First-principles data

Within PBEsol, RhCo (10-11) (R-3m) (9.0 Å thick) is found to have a net magnetization of 0.95 μB/atom.
full-Heusler MnNi2Ge (110) (6.1 Å thick) was studied in LDA, where its net magnetization equals 1.09 μB/atom.
Within PBE, CoPt2Ni (Pmmm) is found to have a net magnetization of 0.81 μB/atom.
Within r2SCAN+rVV10, a free-standing 2D crystal of NiClI (R3m) (layer number N = 1) is found to have a net magnetization of 0.67 μB/atom.